According to AM05, alpha-dimagnesium tricarbide has a strong-absorption onset (α = 10 μm⁻¹) of 2.938 eV, a R(589 nm) of 23.76 %, an index of refraction at 589 nm of 2.902, an optical constant k at λ = 589 nm of 0.000, an index of refraction at 193 nm of 1.829 and an optical constant k at λ = 193 nm of 0.796.
At the GGA-PBEsol level, BaPbTi2O6 in Amm2 shows a calculated band-gap energy of 2.21 eV.
At the DFT-LDA level, NbCo3 in I4/mmm (at 6 GPa) shows a near-Fermi-level density of states (DOS, window half-width ≈ 0.2 eV) of 1.189 states/eV per atom, a mean carrier speed at the Fermi energy of 2.298 10⁵ m/s, a DOS spin polarization near E_F of -0.50 % and a largest single-site spin moment (m_max) of 0.610 μ_B.
At the GGA-PBEsol level, Ba3SrTa2O9 in P63/m (+0.8% biaxial strain in the (0001) plane) shows a conduction-band effective mass of 1.26 m_0.
According to r²SCAN, K2Li2HfS4 in C2/m has a calculated smallest valence-to-conduction band gap at the same k-point of 1.846 eV.
At the r2SCAN0 level, Na2SeCl2Br4 in I4/m shows a calculated band-gap energy of 3.70 eV.
According to optPBE-vdW, Nb₃Co₃Cu₄ in P3m1 (remark: doubtful: it includes the strain energy of another functional's geometry) has a formation energy of 0.26 eV/atom.
According to MS2, TiAl₈ in I4/mmm has a near-Fermi-level density of states (DOS, window half-width ≈ 0.2 eV) of 0.530 states/eV per atom.
At the GGA-PBEsol level, MoPt2 in Immm (-1% biaxial strain in the (010) plane) shows a near-Fermi-level density of states (DOS, window half-width ≈ 0.2 eV) of 0.591 states/eV per atom, a mean carrier speed at the Fermi energy of 5.569 10⁵ m/s, an E_strain of 4.321 meV atom⁻¹ and a mean in-plane normal stress in the tension-positive convention of -4.850 GPa.
According to GGA-PBEsol, Ba₂IrO₄ in I4/mmm (-0.8% biaxial strain in the (100) plane) has a near-Fermi-level density of states (DOS, window half-width ≈ 0.2 eV) of 0.504 states/eV per atom, an E_strain of 1.274 meV atom⁻¹ and a mean in-plane normal stress in the tension-positive convention of -1.756 GPa.
According to PET-OMat-S (machine-learned potential), Hf₄PbC₂As in P6̄m2 has a formation energy of -0.84 eV/atom.
At the GGA-PBEsol level, Sm₂CrMoO₈ in I4̄m2 (+3% uniaxial strain along [001]) shows an avg. transverse strain ε_T of -0.824 %.
At the rev-vdW-DF2 level, SrCaBi₄O₈ in Cm shows a strong-absorption onset (α = 10 μm⁻¹) of 2.966 eV, a R(589 nm) of 19.89 %, an index of refraction at 589 nm of 2.610, an optical constant k at λ = 589 nm of 0.000, an index of refraction at 193 nm of 2.118 and an optical constant k at λ = 193 nm of 1.421.
According to r2SCAN+D3(BJ), C₂H₇N₃S₂ in P1̄ has a mean atomic volume of 9.6 A^3/atom.
At the r²SCAN level, Zr2MoGe2 in P4/mbm (+3% biaxial strain in the (100) plane) (remark: doubtful: the k-mesh, or the interpolation on it, may be too coarse) shows a near-Fermi-level density of states (DOS, window half-width ≈ 0.2 eV) of 0.309 states/eV per atom.
According to MACE-MPA-0 (machine-learned potential), Cs₃K₃Sb₂ in R3̄m has a mean atomic volume of 58.1 A^3/atom.
According to GGA-PBEsol, Ge₂MgSSe₂ in P3̄m1 has a conduction-band effective mass of 0.15 m_0.
According to PET-OMAD-S+D3(BJ) (machine-learned potential), SiH₈ in I4̄m2 has a mean atomic volume of 9.7 A^3/atom.
At the HSE06+D3(BJ) level, C₈H₁₂N₄ in P1̄ (at 0.5 GPa) shows a calculated band-gap energy of 4.79 eV.
At the GGA-PBEsol level, plutonium(III) oxysulfide in P3̄m1 shows a formation energy of -2.91 eV/atom.
At the r²SCAN level, La₂FeRhO₆ in R3̄ shows a crystal density of 7.239 g/cm^3, a mean nearest-neighbour distance of 2.078 Å, a unit-cell parameter a of 5.647 Å, a cell length c of 13.27 Å and an average of the 6 shortest interatomic distances from the Rh site of 2.039 Å.
At the HSE level, NaLi₂Rh₃S₆ in R3̄ (+0.8% uniaxial strain along [0001]) shows an avg. transverse strain ε_T of -0.134 %.
According to MACE-MPA-0 (machine-learned potential), ZrCrGe in I4/mmm (remark: not the ground state) has a polycrystalline shear modulus in the Voigt-Reuss-Hill approximation of 66.49 GPa, a modulus of elasticity (Hill average) of 168.2 GPa, a C11 of 145.5 GPa, a C12 of 91.99 GPa, a C13 of 86.26 GPa and a C33 of 297.9 GPa.
According to r²SCAN, Li2SnF6 in P321 (+1% biaxial strain in the (10-10) plane) has a conduction-band effective mass of 0.77 m_0.